Calculated properties

formula	space group	case	method	remark	result
Os	No. 194	hydrogen interstitial defect, at 1 bar H2, assuming no compound formation	r²SCAN	-	log₁₀ solubility of H (H/host atomic ratio) at 100 °C -15.8; log₁₀ solubility of H (H/host atomic ratio) at 400 °C -10.3; log₁₀ solubility of H (H/host atomic ratio) at 800 °C -7.7
clean RuO2(110) surface with an adsorbed W_3 cluster	-	most stable structure found, including reactions with the surface	r²SCAN+rVV10	this method missed its lab check; it reacts with the surface, and a lower structure may well be missing; the slab's magnetism may be an artefact	Eb/n relative to isolated adatoms (positive = attractive) -0.99 eV; energy per metal atom referenced to the bulk phase of the metal -0.50 eV; energy released per atom on forming the adsorbed cluster from free gas-phase atoms (positive if exothermic) 8.86 eV